r²SCAN run on NaAgO in I4/mmm finished: electronic permittivity by r2SCAN = 4.34
r²SCAN run on SrMg2N2 (strontium magnesium nitride) in P6_3/mmc, No. 194 finished: electronic permittivity by r2SCAN = 5.40
r²SCAN run on Zn2H3(BF4) in Cm, No. 8 finished: electronic permittivity by r2SCAN = 2.58
r²SCAN run on AlNbO4 (aluminum niobium oxide) in I4_1md, No. 109 finished: electronic permittivity by r2SCAN = 4.77
r²SCAN run on K3Ag3As2 (potassium silver arsenide) in R-3m, No. 166 finished: electronic permittivity by r2SCAN = 7.45
r²SCAN run on ZrNF in P2_1/c, No. 14 finished: electronic permittivity by r2SCAN = 5.60
r²SCAN run on β-CdUO4 finished: electronic permittivity by r2SCAN = 4.86
r²SCAN run on RbAuF4 (rubidium gold fluoride) in I4/mcm, No. 140 finished: electronic permittivity by r2SCAN = 2.24
r²SCAN run on GaAl4As5 (gallium aluminum arsenide) in Imm2, No. 44 finished: electronic permittivity by r2SCAN = 8.74